Calculated properties

We ran vdW-DF-C09 on Ba₃Sr₂CaO₆ (barium strontium calcium oxide) in C2, #5 (remark: doubtful: it includes the strain energy of another functional's geometry) and found that its energy of mixing from Sr5CaO6 and Ba5CaO6 in the C2/m structure is 19.46 meV/atom.